LaHfF7 (No. 11) by r²SCAN -> energy of formation -4.26 eV/atom
K2Mn5O10 (No. 12) by r²SCAN -> energy of formation -2.08 eV/atom
double perovskite Ba2ScNbO6 (No. 225), compare: mixture by DFT-LDA -> volume in LDA 13.37 Å³ per atom, formation energy in LDA -3.509 eV per atom
KHfTi2O6 (P21) by r2SCAN+U (remark: the magnetic order is undecided) -> net moment 0.00 μB/atom
Fe3Ir4Al (No. 229) by r²SCAN -> density 14.92 g/cm³, energy above competing phases -8 meV/atom, cohesive energy 6.18 eV/atom, states at Fermi level 0.11 per eV per atom
Mn2Co4InSb (No. 123), transition: Curie by PBE linear response, mean field -> mean-field Curie temperature by linear response 1051 K
RbNaRuO3 (No. 63) by r²SCAN -> theoretical band gap 0.74 eV
Sr2EuSbO6 (No. 148) by PBEsol with Hubbard-I f levels -> theoretical gap in the Hubbard-I limit, where it is zero or a 4f level sets it 3.4 eV